Calculated properties

## zinc-blende TiC (F-43m), (110) surface, 6.7 Å film
LDA results
remark: doubtful: it includes the strain energy of another functional's geometry
surface energy: 2.20 J/m2
expt.: TiC (Fm-3m): mean surface energy = 1.19 J/m² (face)

## (001)-oriented NiFe surface (C2/m), thickness t = 4.3 Å
vdW-DF-C09 results
remark: doubtful: it includes the strain energy of another functional's geometry
surface energy: 3.33 J/m2

## (010)-oriented PtPdMg₂ surface (C2/m), thickness t = 6.0 Å
PBE results
surface energy: 1.03 J/m2

## CdSb (Pbca), (001) surface, 4.4 Å film
PET-OMat-S (machine-learned potential) results
surface energy: 0.25 J/m2

## MgZnSe2 (P63mc), (10-10) surface, 10.6 Å film
PBEsol results
surface energy: 0.53 J/m2

## Li3Ga2 (R-3m), (0001) surface, 4.6 Å film
LDA results
remark: doubtful: it includes the strain energy of another functional's geometry
surface energy: 0.91 J/m2

## (010)-oriented ordered CuCl₀.₅Br₀.₅ surface (Pmc2₁), thickness t = 6.6 Å
SevenNet-0 (machine-learned potential) results
surface energy: -0.03 J/m2

## (11-20)-oriented CoRhAl surface (P3m1), thickness t = 6.7 Å
PBEsol results
surface energy: 2.17 J/m2